First-principles data

[DFT (r2SCAN)] nickel monosilicide in #62, Ir_Si: relaxation volume (192-site supercell) = 2.5 Å³, distance from the defect atom to the nearest Ni atom = 2.45 Å, displacement of the Ir defect atom from the center of its site = 0.43 Å, Bader charge of the Ir defect atom = -0.85 e
[DFT (r2SCAN)] bixbyite scandium sesquioxide, F_O, ground-state structure at each charge state q (remark: not checked against measurements): relaxation volume (charge +1, Fermi level at the valence band top) = 1.2 Å³, relaxation volume (charge +1, Fermi level at the conduction band bottom) = 2.5 Å³, slope of the formation energy with tensile biaxial strain in the (001) plane (charge +1, Fermi level at the valence band top, minimum over orientations) = -19 meV/%, slope of the formation energy with tensile biaxial strain in the (001) plane (charge +1, Fermi level at the valence band top, maximum over orientations) = -8 meV/%, slope of the formation energy with tensile strain under uniaxial stress along [110] (charge +1, Fermi level at the valence band top, minimum over orientations) = -11 meV/%, slope of the formation energy with tensile strain under uniaxial stress along [110] (charge +1, Fermi level at the valence band top, maximum over orientations) = 5 meV/%